PBEsol predicts that MgTiIrPt (I-4m2) (remark: without LO-TO splitting) has a highest phonon wavenumber at q = 0 (without LO–TO splitting) of 351 1/cm.
PBEsol predicts that ZnHgSn2O6 (R3) (remark: without LO-TO splitting) has a highest phonon wavenumber at q = 0 (without LO–TO splitting) of 668 1/cm.
r²SCAN gives BaCaIrAgN (Imma) (+1% biaxial strain in the (001) plane, other dimensions held) (remark: without LO-TO splitting) a highest phonon wavenumber at q = 0 (without LO–TO splitting) of 796 1/cm.
r²SCAN predicts that TaPO5 (P4/nmm) (P = 10 GPa) (remark: without LO-TO splitting) has a highest phonon wavenumber at q = 0 (without LO–TO splitting) of 1241 1/cm.